First-principles data

| Formula | Space group | System | Theory | Remark | Atomic spin population (Voronoi partitioning) [electrons] |
|---|---|---|---|---|---|
| 4H-SiC | P63mc | interstitial C next to interstitial O, 4H polytype, charge +1, spin 1/2, about Cs symmetry, nucleus: Si with 4 C at 1.85 to 1.89 Å, 2.46 Å from the atom with the most spin, mean of 2 alike | DD-PBE0 on HSE06 geometries | - | 0.032 |
| baddeleyite-type HfO2 | - | oxygen-site phosphorus, charge 0, spin 1/2, on the O site with 3 Hf at a mean 2.08 Å, about C1 symmetry, nucleus: Hf with 6 O at 2.06 to 2.28 Å and 1 P at 2.45 Å, 2.45 Å from the atom with the most spin | DD-PBE0 on HSE06 geometries | this charge is never the stable one | 0.054 |
| Si-I | - | aluminum–chromium complex (Al_Si–Cr_i), charge +1, spin 2, about Cs symmetry, nucleus: Si with 4 Si at 2.33 to 2.36 Å, 4.86 Å from the atom with the most spin, mean of 2 alike | PBEsol on HSE06 geometries | - | 0.021 |
| β-Si3N4 | - | silicon-site titanium, charge -1, spin 1/2, about Cs symmetry, nucleus: Si with 4 N at 1.67 to 1.74 Å, 2.99 Å from the atom with the most spin, mean of 2 alike | DD-PBE0 on HSE06 geometries | - | 0.007 |
| bixbyite Y2O3 | - | oxygen-site nitrogen, charge 0, spin 1/2, about C1 symmetry, nucleus: Y with 5 O at 2.24 to 2.35 Å and 1 N at 2.32 Å, 2.32 Å from the atom with the most spin | r²SCAN on HSE06 geometries | - | -0.005 |
| alpha-quartz SiO2 | - | silicon-site zinc, charge -1, spin 1/2, about C2 symmetry, nucleus: Si with 4 O at 1.58 to 1.63 Å, 1.58 Å from the atom with the most spin, mean of 2 alike | r²SCAN on HSE06 geometries | - | 0.000 |